First-principles data

1. monoclinic C14H24O2 (space group P2_1, monoclinic): r²SCAN+rVV10 shortest H–O bond length 0.97 Å, shortest C–H bond length 1.09 Å, shortest C–O bond length 1.22 Å, nearest-neighbour spacing d(C–C) 1.50 Å
2. Rh12Ir3Cu (space group P4/mmm): DFT-r2SCAN L* value 92, a* value -1, b* 3, chroma (C*ab) 3